DFT results

[LDA (VWN)] AlB2-type plutonium diboride (remark: not the ground state): density of states within about 0.2 eV of the Fermi energy = 1.857 states/eV per atom, Fermi velocity averaged over the Fermi surface = 1.358 10⁵ m/s, degree of spin polarisation around E_F = 71.31 %, maximum site-projected spin moment = 3.707 Bohr magnetons